Calculated properties

Experiment gives MgSe (Fm-3m) a formation enthalpy of -272 kJ/mol (NaCl type (B1), 298 K). According to GGA-PBE, B1 magnesium selenide has a formation energy of -1.31 eV/atom.
At the rev-vdW-DF2 level, Ni2PBr (space group P-6m2) (on the lattice of Cu2PBr) shows a density of states within about 0.4 eV of the Fermi level of 1.014 states/eV per atom, a spin polarisation near the Fermi level of -41.36 % and a largest spin moment on one atom of 0.928 μB.
According to r²SCAN, PtRb₂S₂ (space group #71) has a calculated smallest direct gap of 2.030 eV.
According to MACE-MPA-0+D3(BJ) (machine-learned potential), ordered W₀.₅Mo₀.₅S₂ (space group #187) (at 6 GPa) has a volume of 16.6 Å³/atom.
At the GGA-PBE level, AgIn2Ge2 (space group I41/amd) shows a volume of 23.9 Å³/atom.
According to r2SCAN+D3(BJ)-ATM, Ba₄Bi₃KO (space group #140) (on the lattice of KBa4Sb3O) has an elastic constant C33 of 53.01 GPa, an elastic constant C44 of 21.36 GPa, a Poisson's ratio (Hill average) of 0.249, a longitudinal speed of sound in a polycrystal of 3.055 km/s, a transverse speed of sound in a polycrystal of 1.766 km/s and an elastic Debye temperature of 176.7 K.
According to GGA-PBEsol, HfZr2TiN4 (space group P2/m) (+2.4% biaxial strain in the (001) plane) has a density of states within about 0.2 eV of the Fermi level of 0.375 states/eV per atom, an energy relative to the unstrained cell of 17.25 meV/atom and a mean in-plane stress, positive in tension of 10.47 GPa.
According to PBE+U, CaMnNiO4 (space group Pmmn) has a net magnetic moment of 0.00 μB/atom.
At the GGA-PBEsol level, Ru₃TaTi₂ (space group #65) (+1.5% shear strain between [001] and [100]) shows a calculated band gap of 0.00 eV.
At the GGA-PBE level, ordered Cd₀.₅Zn₀.₅Te (space group #156) shows a calculated band gap of 0.62 eV.
At the rev-vdW-DF2 level, GaGe₂S₅Sc (space group #156) (at 2 GPa) shows a lattice constant a of 3.679 Å, a lattice constant c of 14.74 Å, a density of 4.039 g/cm³, a mean distance to the nearest neighbour of 2.534 Å, a shortest distance from Sc to its first shell of neighbours of 2.471 Å and a longest distance from Sc to its first shell of neighbours of 2.691 Å.
At the MACE-MPA-0 (machine-learned potential) level, ordered Hf₀.₅Ti₀.₅Si₂ (space group #22) (+1% uniaxial strain along [001]) shows a volume of 15.2 Å³/atom.
According to LDA, Co₃Ni₂Si₁₀ (space group #12) (+2% uniaxial strain along [001]) has a density of states within about 0.4 eV of the Fermi level of 0.223 states/eV per atom.
According to MACE-MPA-0 (machine-learned potential), Al₄Pt₃Rh (space group #146) has a volume of 14.5 Å³/atom.
According to PBE+U, Co₂O₁₀RuSr₅ (space group #139) has a net magnetic moment of 0.15 μB/atom.
According to LDA, α-zirconium has a density of states within about 0.2 eV of the Fermi level of 1.024 states/eV per atom and a mean Fermi velocity of 3.504 10⁵ m/s.